Simulation summary

With r²SCAN+U, we obtain for the (11-1) surface plane of SrNiRuO6 in C2, no. 5 (top layer 0.5 O (out of 2 O), then 2 O and Ni, from the bulk band edges) a VBM depth below vacuum of 5.77 eV.